When an isolated system of one neutral nitrogen atom and one neutral aluminum atom (lowest state found, E(AB) − E(A) − E(B)) is calculated with scalar-relativistic PBE0 (remark: not checked against measurements), the interaction energy at a separation of 0.3 Å is 979.5 eV, the interaction energy at a separation of 0.35 Å is 679.3 eV, the interaction energy at a separation of 0.4 Å is 479.9 eV, the interaction energy at a separation of 0.45 Å is 345.5 eV, the interaction energy at a separation of 0.5 Å is 253.6 eV and the interaction energy at a separation of 0.6 Å is 144.7 eV. When the reaction Mo(C6H6)2(g) + 4 O3(g) → Mo(s) + C6H6(g) + 6 CO2(g) + 3 H2(g) is calculated with ωB97M(2) with measured sublimation enthalpies (remark: the same calculation in ωB97M-V missed its lab check), the ΔH_298K for the reaction is -33.59 eV. When Ga substituting for Nb (GaNb) in ferroelectric lithium niobate (R3c) is calculated with G0W0@r2SCAN + r2SCAN relaxation energies (remark: the host's gap is unsure; the carriers probably lie mostly on the host's atoms; not converged with the cell's size; not checked against measurements), the transition level ε(3+/2+) measured from the VBM is 0.75 eV. We ran rev-vdW-DF2 on an ordered monolayer of the sulfonic acid C6H6O3S (R-SO3H → RSO3* + H*, R = phenyl, H* on a surface anion) on clean (001) surface of monoclinic WO₃ (1.84 molecules/nm², 1 per cell) (remark: not checked against measurements; protons moved, so the layer isn't quite the equation's product) and found that its reaction energy per molecule relative to the uncoated surface and gas-phase molecules (negative = favorable) is -1.43 eV and its area-normalised energy of reaction between the uncoated substrate and the vapour (negative when exothermic) is -2.6 eV/nm². When H₂* → 2 H* on H-precovered Rh(111) (13.9 H/nm²) (in-plane cell area 1.01 nm²) is calculated with RPBE//rev-vdW-DF2 (remark: the saddle is mainly another motion than the bond's breaking), the forward activation barrier from the adsorbed reactant is 0.00 eV, the activation barrier for the back reaction starting from separately adsorbed products is 0.71 eV, the TS energy vs. gas-phase reactant is 0.08 eV and the ΔΔE_TS (covered − clean, each vs. gas phase) is 0.27 eV. When the intermediate in the aqueous cleavage of the Si-Si bond of SiH2(OH)-SiH2PH2 (a cluster model of phosphorus-doped silicon) by HF (3 further explicit waters, etchant at 1 mol/L, associative path; at this point: adduct) is calculated with B3LYP-D4/C-PCM, the length of the Si–Si bond to the leaving group is 2.356 Å, the interatomic distance between Si and F in the new bond is 1.814 Å and the angle subtended at the central atom by the added group and the leaving group is 91 degrees. When SiMe3(OMe) adsorbed on α-cristobalite SiO2(101) with 2.4 OSiMe3 and 2.4 OH per nm² (coverage 0.61 per nm², intact) is calculated with r2SCAN+rVV10 (remark: distant slab atoms move, so it may depend on the cell's size; one of several forms of this termination), the adsorbate net charge from Bader analysis is 0.03 e and the adsorbate-induced shift of the vacuum level is -0.24 eV. We ran r2SCAN+rVV10 on a gain peak (mostly the O-H stretch of OH bonded to Ge) in the infrared difference spectrum (after less before, reacting groups only, field normal to the surface, 20 cm-1 line width) of the step H2O(g) → OH* + H* (at the two atoms of one dimer (bare Ge and bare Ge)) on otherwise H-terminated Si(001)-2×1 (in-plane cell area of 2.4 nm²) (remark: the product may have lower forms) and found that its harmonic vibrational frequency is 3780 cm^-1. We ran HSE06-D3(BJ)//r2SCAN+rVV10 on the reaction O-H* + RuCpEt(CO)2 → O-Ru(C5H5)(CO)2* + C2H6 (RuCpEt(CO)2 = dicarbonyl(cyclopentadienyl)(ethyl)ruthenium) on amorphous Al₂O₃ with 7.2 OH/nm² (A = 1.11 nm² per cell) (remark: not checked against measurements; one patch of a glass that a learned potential made; the slab has a lower form) and found that its ΔEr for forming the adsorbed products from the non-interacting reactants is -1.07 eV, its reaction energy between isolated reactants and isolated products is -0.84 eV and its energy required to desorb the gaseous product is 0.23 eV. We ran r²SCAN on an O atom (bonded to 1 In, 1 Ga and 1 Zn; 2.85 Å from the defect) at an O vacancy holding two H (charge +2; as one H on metal and a hydroxyl; the missing O was bonded to 1 In, 1 Ga and 1 Zn; nearest metals In at 2.0 Å, Ga at 2.0 Å, Zn at 2.5 Å, Zn at 2.9 Å and Ga at 2.9 Å) in InGaZnO₄ (amorphous, quench rate = 3 K/ps) (remark: not checked against measurements; a learned potential made the glass; without the cell's charged background, about 0.2 eV higher per unit of positive charge; with the core hole its sign may differ) and found that its initial-state O 1s core-level binding energy shift relative to the O average in the defect-free film is 0.31 eV and its defect-induced initial-state shift in the O 1s binding energy of the same atom is 0.00 eV. When Cl interstitial in amorphous In-Ga-Zn-O (In:Ga:Zn = 1:4:1) (where at charge -1 it settles as chloride, Cl forming a 2.30 Å bond to Ga and a 2.55 Å bond to In, Fermi level at the bottom of the conduction band, ½Cl₂ as the reference state) is calculated with DD-PBE0 (remark: a learned potential made the glass; not checked against measurements; one site in one model; includes a lasting rearrangement of the glass), the formation energy in charge state -1 is -1.33 eV. When a single Ir adatom on Ir(110)-(1×2), with missing rows is calculated with r2SCAN+rVV10 (remark: this method missed its lab check on barriers), the hopping diffusion barrier E_hop along the lowest-barrier direction is 1.306 eV and the second-lowest directional hopping barrier for surface diffusion is 1.510 eV. When P at the Rh/TaN coincidence phase boundary, (111) plane of Rh against the Ta-terminated (0001) plane of WC-type TaN (solute coverage 1 atom per 1.00 nm², 16:13 coincidence cell, 13.9° rotation, TaN strained 1.5% and 1.5%) is calculated with GGA-PBEsol (remark: not checked against measurements; an idealized interface, with no sites tried inside the TaN), the solute segregation energy to the lowest-energy site from a substitutional site in bulk Rh (negative if bound) is -0.67 eV. We ran r2SCAN+rVV10 on a Si dangling bond with three O back bonds near the interface of SiO₂ on 4H-SiC{0001} polar faces (4.6 Å into the amorphous SiO2 from interface 1, the Si face, (0001), of 4H-SiC against SiO2, total charge 0, reaction: Si-H + HCl → Si-Cl + H2) (remark: one path at one site in one model; the products have a lower arrangement; not checked against measurements) and found that its final-state energy relative to the isolated neutral passivated site and gas-phase HCl is -0.82 eV. We ran PBEsol ΔSCF on r2SCAN+rVV10 geometries on a C atom (in CH3; bonded to 3 H, and to 3 Co of the surface) of reacted SiMe3Cl (split into C2H6Si (on Co), CH3 (on Co) and Cl (on Co)) on clean Co(0001) surface (adsorption density 1.19 nm⁻²) (remark: its lab check passed, but had no case like this; other products may be lower) and found that its C 1s core-level binding energy (CLBE, Fermi-level reference, aligned to one measured peak) is 283.99 eV. When an interstitial Si atom beneath the Al₃Ta(110) surface with Al termination (Si in its lowest-energy position at 2.15–5 Å depth, 1.4 atoms nm⁻²) is calculated with r2SCAN+rVV10 on rescaled rev-vdW-DF2 geometries (remark: the same calculation in rev-vdW-DF2 missed its lab check on pure metals; metastable, as a structure with a displaced host atom lies over 1 eV lower; reference state: metastable, as a structure with a displaced host atom lies lower), the relative energy (on-surface silicon taken as zero) is 2.67 eV. When polar orthorhombic Hf₀.₅Zr₀.₅O₂ (space group 29) with cation-site Sr at 6.25% and compensating O vacancies on 3.12% of the O sublattice ((111) film, biaxial strain ε = -2%, one quasi-random cation arrangement in a Hf₁₅Zr₁₅Sr₂O₆₂ cell) is calculated with r²SCAN (remark: not checked against measurements), the εr^S (static, mean) is 24.5, the film k value (static, out-of-plane, fixed strain) is 27.1, the mean optical dielectric constant is 4.75, the ε11^S (static, a = long axis) is 20.6, the κ along b (static, fixed strain) is 23.6 and the static relative permittivity εr along the polar c-axis at constant strain is 29.2. When electron-impact ion-pair formation from gas-phase TaH₂F₃ giving TaH₂F₂⁺ and F⁻ is calculated with r2SCAN-D4//ωB97X-D3(BJ) (remark: not checked against measurements), the thermochemical reaction threshold ΔE(0 K) is 10.64 eV. We ran HSE06-D3//r2SCAN+rVV10 on SiMe3(NHSiMe3) adsorbed on bare monoclinic ZrO2(-111) (coverage 0.75 per nm², reacted: split into SiC3H9 (on O) and SiC3H10N (on Zr), 1 Si-N bond opened) (remark: not checked against measurements; other products may be lower) and found that its energy change on reactive adsorption of the gas-phase molecule (negative if exothermic) is -2.45 eV. When In substituting for Hf (InHf) in baddeleyite-type hafnium oxide (spin state with total moment 1 μB for defect charge 0 and 0 μB for defect charge -1) is calculated with HSE (remark: the same atoms are lower as another defect; such energies were too low in their lab check), the vertical luminescence energy for conduction-band electron capture, initial defect charge 0 is 3.63 eV. When the gas-phase DEA reaction MoOS₂ + e⁻ → MoOS + S⁻ is calculated with B2GP-PLYP-D3(BJ)//ωB97X-D3(BJ) (remark: not checked against measurements), the thermochemical reaction threshold ΔE(0 K) is 2.57 eV. When the gas-phase reaction AsBr3 + NH3 → AsBr2(NH2) + HBr is calculated with transition-state theory on ωB97M(2)//PBE0-D3(BJ) (remark: not checked against measurements; the saddle lies below the separated products; the barrier from the reactants' complex may be much higher), the log10 of the pseudo-first-order rate constant in s⁻¹ at 100 Pa of co-reactant and 200 °C is -1.6, the log10 of the pseudo-first-order rate constant in s⁻¹ at 100 Pa of co-reactant and 300 °C is -0.9 and the log10 of the pseudo-first-order rate constant in s⁻¹ at 100 Pa of co-reactant and 400 °C is -0.3. We ran HSE06 on r2SCAN geometries on an O vacancy holding one H (charge 0; as H on metal; the missing O was bonded to 4 Ga; nearest metals Ga at 1.6 Å, Ga at 2.0 Å, Ga at 2.2 Å, Ga at 2.2 Å and Ga at 3.3 Å) in am-Ga₂O₃ (remark: not checked against measurements; a learned potential made the glass; it may ionize in a larger cell; this form is never the stable one in HSE06) and found that its rms width of the whole ESR spectrum from In, Ga and H hyperfine coupling is 90.3 mT, its root-mean-square width of the entire electron spin resonance spectrum arising from indium, gallium and hydrogen hyperfine interactions (neglecting the nucleus that broadens it most) is 41.2 mT and its fractional spin participation ratio in a supercell of approximately 180 atoms is 0.042. When interstitial H near the interface of SiO2 on Si(001) under 1.5% biaxial tension (8.2 Å into the Si from interface 1, bonded to 2 Si at charge +1, bonded to 1 Si at charge -1) is calculated with r²SCAN (remark: one site in one model; one charge is only metastable; the same calculation in HSE06 missed its lab check), the Fermi energy relative to the Si VBM at which charge states 0 and -1 are equally stable is 0.52 eV. When the aqueous conversion of [In(C3H2O4)(H2O)4]⁺ (octahedral, singlet, ligand bound by 2 carboxyl O) to [In(C3H3O4)(OH)(H2O)4]⁺ (octahedral, singlet, ligand bound by 1 carboxyl O, protonated at carboxyl O) (balanced by liquid water; ligand, in any protonation state: malonate) is calculated with PBE0-D3(BJ)/SMD//B3LYP-D4 with no outer waters (remark: not checked against measurements), the standard ΔG at 25 °C is 14.7 kJ mol⁻¹. When an O atom (neighbours Ga at 1.83 Å (which has 3 O), Ga at 1.86 Å (4 O), Zn at 2.05 Å (4 O); 2.79 Å from the defect) at an O vacancy (charge +1; the missing O was bonded to 1 Ga and 3 Zn; nearest metals Ga at 1.8 Å, Zn at 2.1 Å, Zn at 2.2 Å, Zn at 2.2 Å and In at 2.9 Å) in amorphous In-Ga-Zn oxide (In:Ga:Zn = 1:1:2) is calculated with LAK on r2SCAN geometries (remark: a learned potential made the glass; it may ionize in a larger cell; this form is never the stable one in HSE06), the local s spin magnetization inside the PAW sphere is 0.006 electrons and the np↑ − np↓ within the atomic PAW sphere is 0.056 electrons. When the mean line of the regular Al atoms inside the amorphous Al2O3 in a stack of amorphous Al₂O₃/amorphous SiO₂ heterostructure is calculated with r2SCAN ΔSCF on HSE06 geometries (remark: one small model of the interface), the EB(Al 2p) with respect to the VBM of a-Al₂O₃, calibrated with a single experimental peak is 72.88 eV. We ran transition-state theory on rev-vdW-DF2//r2SCAN+rVV10 on the reaction MoO2Cl2 → MoO2Cl* + Cl* at a full inhibitor layer of HCOOH (bound by HCOOH → CHO2* + ½ H2; 5.6 per nm²), less one molecule per cell, on pristine TiN(100) (in-plane cell area 1.78 nm², pressure of the gas 10 Pa) (remark: not checked against measurements; from a constrained structure, not a true saddle; with estimated vibrations) and found that its log10 kr (reverse reaction, kr in s⁻¹) at 400 °C is 12.0 and its log10 of the forward rate per site in s⁻¹ at 400 °C, ignoring the reverse reaction is 4.2. When the pre-reaction adduct for gas-phase formation of MoO₂(CH₃)Br and SiBr(OSiH₃)₃ from MoO₂Br₂ and Si(CH₃)(OSiH₃)₃ (singlet; second reactant: a molecular model of a methyl; surface modeled: a low-k organosilicate) is calculated with ωB97X-D3(BJ), the Mo–Br distance (bond broken in the reaction) is 2.43 Å, the MBO(Mo–Br) for the bond broken during the reaction is 1.01, the Si–C distance (bond broken in the reaction) is 1.84 Å, the MBO(Si–C) for the bond broken during the reaction is 1.26, the Mo–C distance (bond formed in the reaction) is 4.04 Å and the Mo-C Mayer bond order (bond formed by the reaction) is 0.00. When H2O adsorbed on a full inhibitor layer of (dimethylamino)trimethylsilane (bound by SiMe3(NMe2) + H* → SiC3H9* + C2H7N; 2.7 per nm²) on amorphous MoO3 with 4.1 OH per nm² (a model of molybdenum's native oxide) (1.46 nm² cell) is calculated with transition-state theory on ωB97M-V//r2SCAN+rVV10 (remark: r2SCAN+rVV10 missed its lab check on layers' densities and losses; one patch of a glass that a learned potential made), the Arrhenius activation energy of molecular desorption at 250 °C is 0.29 eV, the common logarithm of k_des in s⁻¹ for the molecularly adsorbed species leaving intact at 150 °C is 12.2 and the common logarithm of k_des in s⁻¹ for the molecularly adsorbed species leaving intact at 250 °C is 12.9. We ran r2SCAN+rVV10//rev-vdW-DF2 on cyclo[CCCHCHCH] adsorbed on Al-terminated RuAl(100) precovered with 5.6 Cl per nm² (in-plane cell area 1.07 nm²) (remark: the same calculation in rev-vdW-DF2 missed its lab check on clean surfaces; the layer rearranges into a higher form than its reference, and a lower one may exist; the search may have missed a lower arrangement of the layer) and found that its formation energy relative to CH₄(g) and H₂(g) is 6.76 eV and its coverage-induced change in adsorption energy from the clean surface (positive if weaker) is 0.40 eV. When an O atom (bonded to 3 In and 1 Zn at 2.08 to 2.34 Å) in amorphous ternary oxide containing indium and zinc in a mole ratio of 2 to 1 (defect-free, melt-quenched sample 2) is calculated with r2SCAN with semicore states (remark: such values missed their lab check; a learned potential made the glass), the nuclear quadrupole coupling constant C_Q of ¹⁷O is 2.77 MHz.